DFT results

With r2SCAN+U+rVV10, we obtain for the CaCu2O4 (211) surface (I4_1/a) a work function of 5.7 eV.
Calculations on the NiTe3 (10-1) surface (C2/m) (no spin) with r2SCAN+rVV10 yield a work function of 4.7 eV.